Computed values

* Ni5Au7AgIn3 (Amm2), Al substituting for In (next to 10 Au and 2 Ni), 1 in 6: PET-OMAD-S (machine-learned potential) energy of substitution -0.70 eV
* h-WO3 (P6/mmm), (11-20) surface plane, 8.6 Å thick film: PBE IP 6.84 eV